We ran vdW-DF3-opt2 on 2H-TaS$_2$ (ε_[1$\bar{1}$00] = +2.4%, uniaxial) and found that its density of states within about 0.2 eV of the Fermi energy is 0.813 states/eV per atom, its elastic strain energy is 5.842 meV atom⁻¹ and its axial stress under uniaxial loading (tensile positive) is 4.130 GPa. When tetragonal HfZr$_4$C$_4$ [#87] is calculated with HISS+SOC, the density of states within about 0.2 eV of the Fermi energy is 0.212 states/eV per atom. We ran mBEEF on orthorhombic Au$_2$SrGeS$_2$Se$_2$ [#18] and found that its theoretical direct band gap is 1.603 eV. We ran HISS on tetragonal La$_4$PS$_7$ [#115] and found that its average volume per atom is 22.4 Å^3/atom. When cubic Re$_3$Si [#225] (in the Ti$_3$Si lattice) is calculated with LDA (VWN), the density of states within about 0.2 eV of the Fermi energy is 0.949 states/eV per atom. When tetragonal AuTa$_4$ [#87] is calculated with SevenNet-0 (machine-learned potential) (remark: doubtful: it relaxed to a cell whose proportions differ from the given one's by over 8%), the E$_f$ is -0.08 eV/atom. We ran rVV10 on Rn [Fm-3m] and found that its electron effective mass m* is 0.26 m_e. We ran r²SCAN+D3(BJ) on monoclinic C$_5$H$_8$Cl$_8$V$_2$O$_5$ [#14] and found that its hole conductivity effective mass (directional harmonic mean) is 5.302 m_e, its Voigt–Reuss–Hill shear modulus is 4.35 GPa, its isotropic Young's modulus in the Voigt–Reuss–Hill (VRH) scheme is 11.44 GPa and its Poisson's ratio (Hill) is 0.315. We ran DFT (r2SCAN) on orthorhombic Mn$_2$CaO$_5$ [#59] (in the CaV$_2$O$_5$ lattice) and found that its nearest-neighbor distance averaged over all atoms is 1.851 Å and its average Mn-site bond length (first coordination sphere) is 1.704 Å. When orthorhombic Hf$_3$SiO [#63] (at 6 GPa) is calculated with DFT (PBEsol), the theoretical E$_g$ is 0.00 eV. When tetragonal Ni$_4$Pd$_3$Pt [#139] ((001)-plane biaxial strain: +3%) is calculated with DFT (PBEsol), the unit-cell edge length a is 3.884 Å, the unit-cell parameter c is 13.62 Å, the D$_{calc}$ is 12.11 g/cc, the nearest-neighbor distance averaged over all atoms is 2.581 Å, the shortest Pd nearest-neighbour distance is 2.581 Å and the longest Pd–neighbour distance in the first coordination sphere is 2.746 Å. We ran LAK on hexagonal WN [#186] (input structure in space group P63mc) and found that its density of states within about 0.4 eV of the Fermi energy is 0.367 states/eV per atom.